Crystal	Space group	Case	Functional	Result
RbPt(SO4)2	P-1	at 600 K	r²SCAN	median group velocity vg of the heat carriers in the most thermally resistive direction 1.0 km/s; median lifetime of heat-carrying phonons along the direction of lowest thermal conductivity 2.4 ps
1T-hafnium(IV) sulfide	-	T = 600 K	r2SCAN+rVV10	median group velocity vg of the heat carriers in the most thermally resistive direction 1.5 km/s; median lifetime of heat-carrying phonons along the direction of lowest thermal conductivity 37 ps
LaPS	Pnma	T = 600 K	r²SCAN	median group velocity vg of the heat carriers in the most thermally resistive direction 2.1 km/s; median lifetime of heat-carrying phonons along the direction of lowest thermal conductivity 8.1 ps
KZn₄AsP₂	R3̄m	T = 300 K	r²SCAN	median speed of heat-carrying phonons along the highest-κ direction 1.7 km/s; median lifetime of heat-carrying phonons along the direction of highest thermal conductivity 2.6 ps
strontium zirconium selenide	Pnma	T = 600 K	r2SCAN+rVV10	median group velocity vg of the heat carriers in the most thermally resistive direction 1.5 km/s; median lifetime of heat-carrying phonons along the direction of lowest thermal conductivity 3.3 ps
Te₄O₉	R3̄	T = 300 K	r2SCAN+rVV10	median speed of heat-carrying phonons along the highest-κ direction 1.7 km/s; median lifetime of heat-carrying phonons along the direction of highest thermal conductivity 14 ps
vanadyl molybdate	Cm	T = 300 K	r2SCAN+U	median speed of heat-carrying phonons along the highest-κ direction 3.5 km/s; median lifetime of heat-carrying phonons along the direction of highest thermal conductivity 6.3 ps
L10 VPt	-	T = 300 K	r²SCAN	median group velocity vg of the heat carriers in the most thermally resistive direction 2.3 km/s; median lifetime of heat-carrying phonons along the direction of lowest thermal conductivity 30 ps
LaCrS₃	Pnma	T = 600 K	r²SCAN	median speed of heat-carrying phonons along the highest-κ direction 2.0 km/s; median lifetime of heat-carrying phonons along the direction of highest thermal conductivity 3.3 ps
NaPO3	P-1	at 300 K	r²SCAN	median group velocity vg of the heat carriers in the most thermally resistive direction 1.9 km/s; median lifetime of heat-carrying phonons along the direction of lowest thermal conductivity 4.4 ps
Li₂CrVO₄	C2/m	T = 600 K	r2SCAN+U	median speed of heat-carrying phonons along the highest-κ direction 3.4 km/s; median lifetime of heat-carrying phonons along the direction of highest thermal conductivity 1.1 ps
Ba₂Sr₂Y₂Cu₆O₁₃	Fmm2	T = 300 K	r²SCAN	median speed of heat-carrying phonons along the highest-κ direction 2.0 km/s; median lifetime of heat-carrying phonons along the direction of highest thermal conductivity 2.2 ps